DFT results

Formula	Symmetry	Case	Theory	Remark	Result
Co1 Rh1 Ta1	P6₃/mmc	(0001)-plane biaxial strain: -1.5%	MACE-MPA-0 (machine-learned potential)	-	energy relative to the unstrained cell 11.95 meV/atom; mean in-plane stress, positive in tension -9.410 GPa
KHS	P21/m	-2.4% biaxial strain in the (001) plane	DFT-LDA	doubtful: it relaxed to a cell whose proportions differ from the given one's by over 8%	energy relative to the unstrained cell 4.325 meV/atom; mean in-plane stress, positive in tension -1.489 GPa
stannite-type Cu₂CdSnTe₄	-	+1.6% strain along [001], no Poisson relaxation	DFT-LDA	-	energy relative to the unstrained cell 1.529 meV/atom; uniaxial stress, positive in tension 1.194 GPa
columbite-type tin dioxide	-	+5.4% [010]/[100] shear strain	r2SCAN meta-GGA	-	energy relative to the unstrained cell 13.64 meV/atom; shear stress 6.795 GPa
ScInBiO2	I4mm	+1.2% biaxial strain in the (001) plane	MACE-MPA-0 (machine-learned potential)	-	energy relative to the unstrained cell 2.219 meV/atom; mean in-plane stress, positive in tension 1.539 GPa
Fe1 Ni1 Pt2	P4/mmm	(001)-plane biaxial strain: +1%	EAM (force field)	-	energy relative to the unstrained cell 0.851 meV/atom; mean in-plane stress, positive in tension 1.019 GPa
Hf2SiO	P63/mmc	+1.5% biaxial strain in the (0001) plane	SG4	-	energy relative to the unstrained cell 3.737 meV/atom; mean in-plane stress, positive in tension 2.607 GPa
Cu2O	Pn-3m	+3% biaxial strain in the (110) plane	GGA-PBEsol	-	energy relative to the unstrained cell 2.622 meV/atom; mean in-plane stress, positive in tension 1.317 GPa
Pb2AlNbO6	Fm-3m	+2.4% shear strain between [001] and [110]	r2SCAN meta-GGA	-	energy relative to the unstrained cell 2.502 meV/atom; shear stress 2.766 GPa
ordered Cd₀.₇₅Zn₀.₂₅Se₀.₇₅Te₀.₂₅	Pm	(010)-plane biaxial strain: -2.4%	r2SCAN meta-GGA	-	energy relative to the unstrained cell 7.499 meV/atom; mean in-plane stress, positive in tension -1.684 GPa
Ag1 Au2 In2 Sn1	P4̄m2	(001)-plane biaxial strain: -0.75%	r2SCAN+SOC	doubtful	energy relative to the unstrained cell 0.264 meV/atom
Au1 Cl3 Cs1 K3	Pm3̄m	(111)-plane biaxial strain: -3%	PET-OMat-S (machine-learned potential)	-	energy relative to the unstrained cell 4.297 meV/atom; mean in-plane stress, positive in tension -0.617 GPa
Co1 Ge4 Pd1	R3̄m	(0001)-plane biaxial strain: -2%	r2SCAN meta-GGA	doubtful	energy relative to the unstrained cell 0.706 meV/atom
rhombohedral barium titanate	-	uniaxially strained by -0.8% along [11̄00]	r2SCAN meta-GGA	-	energy relative to the unstrained cell 0.525 meV/atom; uniaxial stress, positive in tension -1.347 GPa
Be1 Hg2 Se5 Zn2	I4̄m2	+2.4% strain along [100], no Poisson relaxation	PET-OMAD-S+D3(BJ) (machine-learned potential)	-	energy relative to the unstrained cell 3.990 meV/atom; uniaxial stress, positive in tension 2.313 GPa
Cd2 Mg1 O3	P3̄m1	(0001)-plane biaxial strain: -0.75%	GGA-PBEsol	-	energy relative to the unstrained cell 1.103 meV/atom; mean in-plane stress, positive in tension -1.831 GPa